Calculated properties

crystal; symmetry; case; method; remark; result
rubidium silver bromide RbAgBr2; P4/nmm; constrained to the CsAgBr2 lattice; DFT (r2SCAN); -; "average nearest-neighbor distance 2.920 Å; mean Rb-site bond distance (CN = 14) 4.003 Å"
Rh5Pb3; Cmmm; -; rev-vdW-DF2; -; electronic DOS in a window of about ±0.2 eV centered on the Fermi energy 0.621 states/eV per atom
orthorhombic TiPd martensite; -; -; HISS; -; "electronic DOS in a window of about ±0.2 eV centered on the Fermi energy 0.757 states/eV per atom; ⟨vF⟩ 4.449 10⁵ m/s"
intermetallic Mn3Pt2; P4/mmm; -2% strain applied along the [100] axis; PET-OMat-S (machine-learned potential); not the ground state; mean atomic volume 14.5 Å^3/atom
vanadium zirconium titanium nitride VZr3Ti2N6; P-3m1; constrained to the HfZr3Ti2N6 lattice; DFT (r2SCAN); -; electronic DOS in a window of about ±0.4 eV centered on the Fermi energy 0.510 states/eV per atom
barium lead tin oxide Ba3PbSn2O9; P-3m1; -; SevenNet-0 (machine-learned potential); -; ΔEf -2.06 eV per atom
Lu2PdAg; P4/mmm; +0.5% uniaxial strain along [110]; PBEsol+DMFT; -; "highest long-lived on-site d-electron moment in the paramagnetic (PM) phase 0.019 μ_B; max. instantaneous d moment 0.763 μ_B; m*/m_band 1.004"
MoSi2-type AlAu2; -; -; DFT (PBEsol); -; frequency of the lowest Γ-point optical mode (negative values denote imaginary frequencies) 91.96 cm⁻¹
Zn2Cd5Te7; Imm2; -; DFT (PBEsol); -; "ρ_calc 5.833 g/cm^3; average nearest-neighbor distance 2.707 Å; a 4.497 Å; lattice parameter b 31.51 Å; length of lattice vector c 6.373 Å; average distance between Zn and its 4 nearest neighbours 2.647 Å"
LaCu2BiO2Se2; P4mm; biaxial ε∥ = +1%, (100) plane; DFT (r2SCAN); -; frequency of the lowest Γ-point optical mode (negative values denote imaginary frequencies) 35.36 cm⁻¹
NiZnGe; Imma; -; DFT (PBEsol); -; "electronic DOS in a window of about ±0.2 eV centered on the Fermi energy 0.520 states/eV per atom; Hill-averaged shear modulus GH 47.28 GPa; Young's modulus (Voigt–Reuss–Hill average) 125.1 GPa; νH 0.323; longitudinal wave speed cL in a polycrystal 4.938 km/s; transverse acoustic velocity vT in polycrystalline form 2.523 km/s"
intermetallic Zn2InGa; P4/mmm; -; DFT (r2SCAN); -; "ρ_calc 7.215 g/cm^3; average nearest-neighbor distance 2.842 Å; mean Zn-site bond distance (CN = 12) 2.954 Å"
CsRbLi2Br4; Amm2; -; MS1; -; mean atomic volume 34.0 Å^3/atom
W3MoS3Se5; P3m1; -; PBEsol+DMFT; -; computed band gap 0.71 eV
B2 CoGa; -; strained +6.75% in shear between [001] and [110]; MS2; -; "electronic DOS in a window of about ±0.2 eV centered on the Fermi energy 0.561 states/eV per atom; ⟨vF⟩ 2.373 10⁵ m/s; strain energy per atom 21.58 meV atom⁻¹; shearing stress 8.383 GPa"
cobalt gallium germanide Co2Ga2Ge; P-3m1; -; DFT (PBEsol); -; "electronic DOS in a window of about ±0.2 eV centered on the Fermi energy 0.652 states/eV per atom; Hill-averaged shear modulus GH 79.83 GPa; Young's modulus (Voigt–Reuss–Hill average) 206.0 GPa; c11 269.2 GPa; c12 122.9 GPa; c13 95.58 GPa"
intermetallic Zr3Sc3Ru2Pt4; I4/mmm; -; DFT (r2SCAN); doubtful; mixing energy relative to Sc3RuPt2 and Zr3RuPt2 in the P4/mmm structure -10.74 meV atom⁻¹
In3BP4; Amm2; -; SG4; -; ΔEf 0.06 eV per atom
silver calcium oxide Ag2CaO4; I4_1/a; -; GW (G0W0@r2SCAN); -; computed band gap 2.26 eV
barium tantalum oxide Ba2TaO4; I4/mmm; -; SevenNet-0 (machine-learned potential); -; frequency of the lowest Γ-point optical mode (negative values denote imaginary frequencies) 76.24 cm⁻¹
calcium silver gallium silicide CaAgGa2Si; Imm2; constrained to the CaCuGa2Si lattice; DFT (PBEsol); -; ρ(300 K) 11.9 μΩ cm
BaSr2CaS4; P2/m; -; AM05; -; harmonic mean of the directional hole effective masses 0.521 mₑ
NaAuPbTe2; P2/c; -; optB86b-vdW; -; ΔEf -0.42 eV per atom
intermetallic Y3Mg2Al; P4/mmm; -; DFT (r2SCAN); -; ΔEf -0.25 eV per atom
VTaC; P21/m; -; DFT (PBEsol); -; incompressibility 242 GPa
tantalum molybdenum nitride Ta3MoN2; P3m1; -; DFT (r2SCAN); -; ρλ product along [001] 13.06 10⁻¹⁶ Ω m²
Pb5Si3; Amm2; -; DFT (LDA); -; computed band gap 0.00 eV
CdMgSTe; Pmm2; -; PET-OMAD-S (machine-learned potential); -; mean atomic volume 28.3 Å^3/atom
HP3-silicon(IV) sulfide; -; -; DFT (PBEsol); -; computed band gap 2.90 eV
InB3N2Sb2; P-4m2; -; AM05; -; electronic DOS in a window of about ±0.2 eV centered on the Fermi energy 0.162 states/eV per atom
intermetallic Pd2AgCu3; P4/mmm; -; DFT (PBEsol); -; frequency of the lowest Γ-point optical mode (negative values denote imaginary frequencies) 106.4 cm⁻¹
intermetallic Mo2InSn3; Fmm2; -; rSCAN; doubtful: it includes the strain energy of another functional's geometry; ΔEf 0.11 eV per atom